DFT results

compound, space group, method, mean distance from Sc to its 12 nearest neighbours [Å]
Hf2ScRh2In3, "Ama2, #40", r2SCAN, 3.037
Sc2Pd3Au4, "C2/m, #12", r2SCAN, 2.880
Hf3Sc3Rh4In6, "Amm2, #38", r2SCAN, 3.037